Simulation summary

crystal; space group; lab value; method; result
MgSi5; P-3m1; -; r2SCAN; net magnetic moment μ 0.00 μB/atom
(110) tetragonal B2Fe2IrMn surface; I41md; -; r2SCAN; vacuum work function 4.95 eV
orthorhombic B3Y7; Pmma; -; r2SCAN; "theoretical density 4.50 g/cm^3; formation energy ΔE_cp relative to the most competing phases 20 meV per atom; cohesive energy (E_coh) 5.00 eV atom⁻¹; Fermi-level density of states 0.60 per eV per atom"
MgAl2SiO6; P2/c; -; r2SCAN; "theoretical density 3.48 g/cm^3; formation energy ΔE_cp relative to the most competing phases 17 meV per atom; cohesive energy (E_coh) 6.23 eV atom⁻¹"
monoclinic BrCo2N; C2; -; r2SCAN+rVV10; net magnetic moment μ 0.00 μB/atom
Zr4C3; Pm-3m; -; r2SCAN; average volume per atom 14.8 Å³/atom
MnF3; I41/a; MnF3 (monoclinic, C2/c): ordered moment 4 μB (for Mn, neutron diffraction); r2SCAN+U; "maximum on-site magnetic moment 3.30 Bohr magnetons; spontaneous magnetization 0.66 T; FM stabilisation energy against the most favourable competing order 14 meV per magnetic atom"
rhombohedral FeF3; R-3c; -; r2SCAN+U; "elastic shear modulus 37 GPa; elastic modulus 75 GPa"